Computed values

When Ba2NiZn (R3m) is calculated with SevenNet-0 (machine-learned potential), the C44 is 4.60 GPa, the polycrystalline Poisson's ratio ν (Hill average) is 0.301, the longitudinal sound velocity vl (polycrystalline) is 2.314 km/s, the vt (polycrystal) is 1.234 km/s and the Debye temperature from elastic constants is 124.5 K.
We ran DFT-HSE06 on a (100) film of SrMg2Ag4 (about 11 Å thick (on the ordered crystal's own axes), with Pd for the outermost Ag) and found that its work function φ is 3.94 eV.